With r2SCAN+D3(BJ), we obtain for I$_\text{Cl}^{0}$ in NbSe$_{2}$ICl in P-1, No. 2 (30-atom simulation cell) an average outward breathing displacement of the defect's nearest neighbours of 0.066 Å and a maximum change in position of a host atom of 0.154 Å.
Calculations on a (100) slab of SrAg$_{2}$Zn$_{2}$ in P4/nmm, No. 129 (film thickness 6.7 Å) with r2SCAN meta-GGA yield an average nearest-neighbor distance of 2.727 Å, a film thickness (nucleus to nucleus) of 4.698 Å and a minimum interatomic distance of 2.510 Å.
With BEEF-vdW, we obtain for Ni$_\text{Mn}^{0}$ (14-fold site) in Mn$_{4}$Co$_{5}$Ni in P4/mmm, No. 123 (40-atom simulation cell) a density of states N(E) averaged over approximately E$_{F}$ ± 0.4 eV of 1.145 states/eV per atom, a degree of spin polarisation around E$_{F}$ of 1.65 %, a net spin magnetization integrated over the cell of 76.17 Bohr magnetons and a maximum atom-resolved spin moment of 3.042 Bohr magnetons.
Calculations on a (010) slab of Pd$_{6}$ZnIn$_{5}$ in C2/m, No. 12 (film thickness 13.7 Å) with BEEF-vdW yield a work function of 4.6 eV.
With r2SCAN meta-GGA, we obtain for Cd$_\text{Tl}$ (site 1 of 2) in Tl$_{6}$SBr$_{4}$ in P4/mnc, No. 128 (1-in-24 replacement) a net spin magnetization integrated over the cell of 1 Bohr magnetons and a maximum atom-resolved spin moment of 0.234 Bohr magnetons.
With r2SCAN+rVV10, we obtain for Li$_\text{Sn}$ in BaSn$_{3}$O$_{4}$ in P-62c, No. 190 (1-in-12 replacement) (remark: doubtful: it includes the strain energy of another functional's geometry) an energy of substitution of 0.4 eV.
With r2SCAN meta-GGA, we obtain for a (010) slab of Hf$_{3}$Rh$_{2}$CuGaAl$_{2}$ in Amm2, No. 38 (film thickness 12.4 Å) a density of states N(E) averaged over approximately E$_{F}$ ± 0.2 eV of 0.527 states/eV per atom.
With r2SCAN+SOC, we obtain for a (010) slab of Ca$_{2}$PdAu in P2$_{1}$/m, No. 11 (film thickness 8.9 Å) (remark: doubtful: it includes the strain energy of another functional's geometry) a surface energy γ of 0.9 J/m^2.
Calculations on a (110) slab of BeTlCl$_{3}$ in C2/m, No. 12 (film thickness 13.5 Å) with PET-OMat-S (machine-learned potential) yield a surface energy γ of 0.1 J/m^2.
With DD-RSH-CAM, we obtain for Nb$_\text{Ta}$ in BaTa$_{2}$O$_{6}$ (barium metatantalate) in C2/m, No. 12 (1-in-12 replacement) a theoretical max. energy gap near E$_{F}$ of 7.172 eV and a theoretical energy gap between occupied and unoccupied states of 7.172 eV. In the lab, undoped BaTa2O6 (orthorhombic) shows a band gap of 4.1 eV.
With r2SCAN+D4, we obtain for a (100) slab of SrAu$_{2}$SiSe$_{4}$ in I222, No. 23 (film thickness 13.1 Å) an electron affinity (EA) of 3.6 eV.
Calculations on Fe$_{2}$PtNi$_{5}$ in Cmmm, No. 65 with SevenNet-l3i5 (machine-learned potential) yield a ΔH$_{f}$ of -0.1 eV per atom.